DFT results

aqueous [CoCl4]²⁻, tetrahedral, quartet by B3LYP-D4/C-PCM with 12 explicit outer waters → mean Co–Cl bond distance 2.319 Å, number of solute–H···OH₂ hydrogen bonds to the outer waters 0.00, number of solute–outer water hydrogen bonds with the solute as acceptor 9
V_O–N complex near the a-SiO2/a-InGaZnO4 interface, model 2, distance from interface 1 into the amorphous InGaZnO4: 6.6 Å by HSE (remark: one site in one model; this method missed its lab check) → isotropic N-14 hyperfine coupling constant of the atom with the largest spin density, charge state +4 45.3 MHz
Rh(111) (clean surface), S atom (bonded to 3 Rh of the surface) of reacted COS (split into CO (on Rh) and S (on Rh)), surface coverage 1.01 nm⁻² by RPBE ΔSCF on r2SCAN+rVV10 geometries (remark: its lab check passed, but had no case like this; other products may be lower) → EB(S 2p3/2) (EF = 0, calibrated to one experimental line) 161.66 eV
o-HfO2 (Pca2_1), point defect V_{Hf}, total magnetic moment 0 μB for q = -2 and 1 μB for q = -3, metastable configuration at q = -3 by HSE (remark: a lower electronic state was found; one charge is never the lowest (negative U); one vibration describes it poorly; from an extrapolated curve; such barriers missed their lab check, and real ones can be far lower) → classical e⁻ capture barrier (CCD curve crossing, q_initial = -2) 0.05 eV, Marcus activation energy for electron capture by the defect in charge state -2 0.00 eV, hole capture barrier from Marcus theory (initial charge state -3) 0.15 eV
the gas-phase reaction Se(tBu)Cl → SeCl + tBu by PBE0-D3(BJ) → reaction enthalpy for bond cleavage at 298 K 237.6 kJ/mol, entropy change of the reaction at 298 K and 1 bar 179 J/(mol K)
gaseous Mg(NMe2), name: (dimethylamido)magnesium by ωB97X-D3(BJ) → d(Mg–N) 1.915 Å
the reaction Ru(C6H6)(chd)* + O* → Ru(chd)* + cyclo[CH(O)CHCHCHCHCH]* on Ru(10-15), chd: 1,3-cyclohexadiene by RPBE//rev-vdW-DF2 (remark: an earlier saddle may be higher) → activation barrier from reactants adsorbed at infinite separation 2.13 eV
GaN (P63mc), interstitial Na at the prismatic stacking fault on (11-20), with a shift of 1/2[1-101], charge +1 by r²SCAN → sodium Bader net charge at the most energetically favourable site within the fault 0.82 e, distance between sodium and its closest atom at the energetically most favorable site in the fault 2.28 Å, net atomic charge of Na from Bader analysis, far from the fault 0.79 e, dNN(Na) far from the fault 2.134 Å
the reaction CHCHC(O)CCHC* → CCHC(O)CCHC* + H* on Mo(110) by harmonic transition-state theory on rev-vdW-DF2 (remark: this method missed its lab check on barriers) → log10 of the forward rate coefficient in s⁻¹ at 200 °C 5.1, log10 of the forward rate coefficient in s⁻¹ at 300 °C 6.5, log10 of the forward rate coefficient in s⁻¹ at 400 °C 7.6, log10 kb (s⁻¹ per site, unit coverages) at 300 °C 4.2
C11b WSi2 grain boundary (asymmetric, 56°, planes (-1 1 -10)/(1 0 1)) by GGA-PBEsol (remark: not checked against measurements; a lower structure may exist) → grain boundary energy 2.42 J m-2
Si(100)-(2×1), with one OH and one H on each dimer, and every OH on the same side of the row, etch step (*Si)2(*SiH)Si(OH) + HF(g) → (*Si)2(*SiH)SiF + H2O(g) (HF replacing OH), 1.18 nm² cell by r2SCAN+rVV10 → ΔZPE of activation from the adsorbed state -0.02 eV, ZPE(TS) − ZPE(separated reactants) 0.07 eV, ZPE correction to E_ads before reaction 0.09 eV, ZPE correction to the reaction energy (separated reactants → separated products) 0.02 eV
dicobalt hexacarbonyl tert-butylacetylene adsorbed on fluorinated β-Ga2O3(010), with 2.9 terminal F and 8.7 bridging F per nm², molecular adsorption, coverage 0.73 nm⁻² by RPBE-D3//r2SCAN+rVV10 (remark: not checked against measurements; the surface is metastable, as it has a lower form) → adsorption energy (negative if bound) -0.67 eV
alpha-AlF3, point defect Fe_{Al} by r2SCAN with HSE06 band edges (remark: a further charge may be stable; the carriers may be the host's own; a charge may not be stable; this method missed its lab check) → maximum stable charge state 2 e
bond cleavage in adsorbed CH2OH yielding HCHO* + H* on the Mo/Si termination of tetragonal MoSi2(110) by harmonic transition-state theory on r2SCAN+rVV10//rev-vdW-DF2 (remark: the same calculation in rev-vdW-DF2 missed its lab check on barriers) → log10 of the forward rate coefficient in s⁻¹ at 200 °C 7.2, log10 of the forward rate coefficient in s⁻¹ at 300 °C 8.2, log10 of the forward rate coefficient in s⁻¹ at 400 °C 8.9, log10 kb (s⁻¹ per site, unit coverages) at 300 °C -1.5
non-crystalline InGaZnO4 formed by cooling at 3 kelvin per picosecond, O atom (bonded to 1 Ga and 3 Zn; 2.08 Å from the defect) at interstitial H (charge -1; as a hydroxyl; nearest metals Ga at 2.4 Å, Ga at 2.5 Å, Zn at 2.5 Å, Ga at 2.8 Å and In at 2.8 Å) by HSE06 on r2SCAN geometries (remark: such values missed their lab check; a learned potential made the glass; the structure isn't a minimum in HSE06; metals trap two of the electrons, and in HSE06 such forms are almost never as stable as charge +1; includes a lasting rearrangement of the glass) → ¹⁷O NMR quadrupolar coupling parameter C_Q -2.70 MHz
reaction RuCp2* → Ru(cyclo[CCHCHCHCH])(Cp)* + H* on Al-terminated RuAl(100) precovered with 22.3 Ru per nm², 1.61 nm² surface supercell by rev-vdW-DF2 (remark: this method missed its lab check on clean surfaces' barriers; the barrier may be far too high, as the path may not begin at the reactant's lowest pose; the program warned about an electronic state; the search may have missed a lower arrangement of the layer; it binds differently on the clean surface) → ETS(covered) − ETS(clean), both relative to the gas phase -4.96 eV
gas-phase Cl-loss channel [SeO2Cl2]⁺ → [SeO2Cl]⁺ (isomerized) + Cl by ωB97M-V//ωB97X-D3(BJ) (remark: not checked against measurements) → 0 K dissociation energy 0.13 eV
amorphous TiO2 with 4.1 OH per nm², MoO2Cl2 adsorbed on a full inhibitor layer of bis(dimethylamino)dimethylsilane (bound by SiMe2(NMe2)2 + H* → SiC4H12N* + C2H7N; 2.0 per nm²), less one molecule per cell,, 1.46 nm² cell by HSE06-D3(BJ)//r2SCAN+rVV10 (remark: not checked against measurements; one patch of a glass that a learned potential made) → energy of molecular adsorption, with negative values meaning bound -1.20 eV
O-site N dopant in amorphous InGaZnO (In/Ga/Zn = 10/1/1), parent site O, CN = 3: Ga (1.83 Å), Zn (1.94 Å), In (2.13 Å) by DD-PBE0 (remark: a learned potential made the glass; not checked against measurements, and a related check on crystals missed; a single hole may be bound too weakly; one site in one model; may include the glass's own relaxation) → effective U parameter (correlation energy) 0.60 eV
Al2CNb3 (P4_132), DFT-r2SCAN optimised crystal structure by r2SCAN with spin–orbit coupling + Boltzmann transport with a constant mean free path (remark: the same calculation in r2SCAN missed its lab check) → Hall carrier concentration nH at 295 K (from the magnitude of the mean RH) 0.469 ×10²² cm⁻³, Hall mobility at 295 K divided by the mean free path in nm 3.72 cm²/Vs
monoclinic ZrO2 (P21/c), vacancy of O next to a vacancy of O, in its lowest form at each charge by HSE (remark: the supercell may bias an open shell's anisotropy; not checked against measurements) → change in defect formation energy at -1.5% volumetric strain under hydrostatic deformation, charge state -1, Fermi level at the VBM -21 meV, change in defect formation energy at +1.5% volumetric strain under hydrostatic deformation, charge state -1, Fermi level at the VBM 24 meV, change in defect formation energy at -2% biaxial strain in the (001) plane for charge state -1, with the Fermi level at the VBM 114 meV, change in defect formation energy at +2% biaxial strain in the (001) plane for charge state -1, with the Fermi level at the VBM -137 meV, strain-induced shift in formation energy for charge state q = -1 with EF at the valence band maximum, uniaxial stress along [100], ε = -1% 54 meV, strain-induced shift in formation energy for charge state q = -1 with EF at the valence band maximum, uniaxial stress along [100], ε = +1% -59 meV
a Ge dangling bond (backed by two Si and one Ge) near the interface of SiO2 on relaxed Si0.25Ge0.75(001), 0.9 Å into the Si0.25Ge0.75 from interface 1, Fermi level at the VBM of Si0.25Ge0.75, against H2 molecules by r²SCAN (remark: one site in one model; not checked against measurements) → defect formation energy with the hydrogen-passivated site as the starting structure, charge 0 0.95 eV, defect formation energy with the hydrogen-passivated site as the starting structure, charge -1 0.97 eV
iridium adatom on the (111) face of fcc iridium, bulk-terminated surface by r2SCAN + transition-state theory with r2SCAN vibrations (remark: this method missed its lab check; uses lower magnetic states in which it wasn't relaxed) → lg D_defect (D in cm²/s, 300 °C) -6.2, log10[δs Ds (cm³/s)] at T = 100 °C -39.6, log10[δs Ds (cm³/s)] at T = 300 °C -29.2, log10[δs Ds (cm³/s)] at T = 400 °C -26.4
dissociation of gaseous W(CO)4(PH3) into W(CO)4 and PH3 by PBE0-D3(BJ)//ωB97X-D3(BJ) (remark: not checked against measurements) → ΔE_diss(0 K) 1.68 eV
bare W(110), Si atom (in Cl2HSi; bonded to H and 2 Cl, and to 4 W of the surface) of reacted SiHCl3 (split into Cl2HSi (on W) and Cl (on W)), coverage 0.88 per nm² by PBEsol ΔSCF on r2SCAN+rVV10 geometries (remark: its lab check passed, but had no case like this; other products may be lower) → EB(Si 2p3/2) (EF = 0, calibrated to one experimental line) 100.61 eV
OH-terminated a-Al2O3 (rearranged) after substitution of F for 3.6 OH per nm², reaction OH(surface) + HF(g) → F(surface) + H2O(g), surface unit cell of 1.11 nm² by r2SCAN+rVV10 (remark: not checked against measurements; a rebuilt layer, which a real surface needn't reach; one patch of a glass that a learned potential made) → avg. reaction energy, zero to current coverage -0.53 eV, mean ΔE_rxn from 1.8 nm⁻² up to this coverage -0.55 eV
Hf3Si2 (P4/mbm), DFT-r2SCAN optimised crystal structure by LAK → ballistic conductance per unit area across the (001) plane 0.547 ×10¹⁵ S/m², ballistic conductance per unit area across the (100) plane 0.438 ×10¹⁵ S/m², ballistic conductance per unit area across the (110) plane 0.418 ×10¹⁵ S/m², ballistic conductance per unit area across the (101) plane 0.521 ×10¹⁵ S/m², ballistic conductance per unit area across the (111) plane 0.511 ×10¹⁵ S/m²
thermal ALD of RuSi on Ru/Si-terminated CsCl-type RuSi(110) from Ru(acac)2(CO)2, then SiCl4, then H2, doses: 10 Pa for 2 s then 100 Pa for 10 s then 100 Pa for 10 s, with 5 s purges, acac: acetylacetonate by a mean-field microkinetic model on rev-vdW-DF2 (worse than guessing on published processes) (remark: this model missed its lab check; the model has no sink for the precursor's carbon, so any that stays limits growth; some by-products' volatility is assumed; saturation is unsure, as dense layers rebuild the surface; no growth of RuSi, with solid SiO2 favoured; that may be false, as this functional puts deposition too far uphill; not yet steady) → net Ru GPC at 100 °C 0.00 atoms/nm², net Si GPC at 100 °C 0.00 atoms/nm², net Ru GPC at 200 °C 0.012 atoms/nm², net Si GPC at 200 °C 0.018 atoms/nm²
amorphous In-Ga-Zn oxide (In:Ga:Zn = 4:2:3), O atom (bonded to 1 In and 2 Ga at 1.85 to 2.08 Å), defect-free, quenched sample 4 by LAK on r2SCAN geometries (remark: such values missed their lab check; a learned potential made the glass) → ¹⁷O NMR quadrupolar coupling parameter C_Q 6.18 MHz
the aqueous equilibrium [Cu(H2O)6]²⁺ + C7H5N2⁻ ⇌ [Cu(C7H6N2)(OH)(H2O)4]⁺ + H2O, ligand, in any protonation state: benzimidazole by PBE0-D3(BJ)/SMD//B3LYP-D4 with no outer waters (remark: the same calculation in ωB97M-V/SMD missed its lab check; the method's mean absolute error on like measurements is 8.8 log units) → log K for binding at 25 °C 15.5
aqueous-phase H2O2 oxidation of the Si-Si bond in SiHF-Si on a silicon (100) surface modeled by an edge of a ten-atom silicon cage with H termination, stepwise oxidation mechanism, 3 additional explicit waters, etchant concentration 1 mol/L by LC-ωPBE-D3(BJ)/SMD//B3LYP-D4 (remark: this method missed its lab check; in ωB97M-V/SMD it lies below a neighboring minimum, so is no barrier from that side) → relative Gibbs energy of TS1 (Si-O bond forming and H transfer, 25 °C, separated reactants taken as zero) 38.0 kJ/mol
gas-phase dissociative ionization e⁻ + Ir(NMe2)2 → Ir(NMe2) + NMe2⁺ + 2 e⁻ by PBE0-D3(BJ)//ωB97X-D3(BJ) (remark: not checked against measurements; a ground state's spin is unsure; the ion is taken intact, though it has a lower isomer) → thermodynamic energy threshold E_thr at 0 K 12.05 eV